Computed values

[PBEsol] Ba2TiSnO6 (space group P4/mmm), -0.5% biaxial strain in the (001) plane: strain normal to the (001) plane = 0.335 %
[PBE] SrCaCd4Sb4 (space group P-3m1), +1% biaxial strain in the (0001) plane: density of states at the Fermi level = 0.016 states/eV per atom
[rVV10] Sc2Ge2O5 (space group P-3m1) (remark: without LO-TO splitting): highest zone-center phonon frequency = 517 cm-1
[PBE+D3(BJ)] SnNbS2Se2 (space group P3m1), at 8 GPa: volume = 18.9 Å³/atom
[GFN1-xTB (tight binding)] ordered In0.5Ga0.5N (space group Cm), -1.2% biaxial strain in the (010) plane: energy relative to the unstrained cell = 2.203 meV/atom, mean in-plane stress, positive in tension = -1.972 GPa
[LDA] TiO2 (space group P42/mnm), on the lattice of VO2: mean distance to the nearest neighbour = 1.873 Å, mean distance from the Ti site to its 6 nearest neighbours = 1.889 Å
[PBE] orthorhombic Sr2Si (space group Pnma), +1.5% biaxial strain in the (010) plane: longest distance from Si to its first shell of neighbours = 3.849 Å, strain normal to the (010) plane = -1.047 %
[PBEsol] cubic perovskite KNbO3: density = 4.724 g/cm³, mean distance to the nearest neighbour = 2.157 Å, lattice constant a = 3.985 Å, mean distance from the K site to its 12 nearest neighbours = 2.818 Å; vs measured: density = 4.634 g/cm³ (cubic perovskite, calculated from crystal structure), a = 4.02 Å (perovskite, cubic perovskite cell)
[HSE06@PBE] Pb2ZrSnO6 (space group Pmm2): computed band gap = 3.42 eV
[LDA] Pb2TiSnO6 (space group I4/m), +1% biaxial strain in the (110) plane: volume = 12.6 Å³/atom
[HSE06@PBE] CsF, 2D slab: computed band gap = 6.14 eV
[PBE+D3(BJ)] ordered In0.5Ga0.5S0.25Se0.75 (space group P3m1), -3% biaxial strain in the (0001) plane: strain normal to the (0001) plane = 1.692 %
[PBE] IrRuCl6, 2D slab, +2% uniaxial strain along a shortest lattice vector: work function = 5.90 eV
[PW91] chalcopyrite CuGaS2, started as I-42d: computed band gap = 0.63 eV; vs measured: band gap = 2.33 eV
[PBE] In4P2AsSb (space group R3m) (remark: without LO-TO splitting): highest zone-center phonon frequency = 298 cm-1
[MACE-MPA-0 (machine-learned potential)] ordered Mg0.2Cd0.8O (space group R-3m): shear modulus (Hill average) = 48.69 GPa, Young's modulus (Hill average) = 129.4 GPa, elastic constant C11 = 188.4 GPa, elastic constant C12 = 92.94 GPa, elastic constant C13 = 91.53 GPa, elastic constant C33 = 210.7 GPa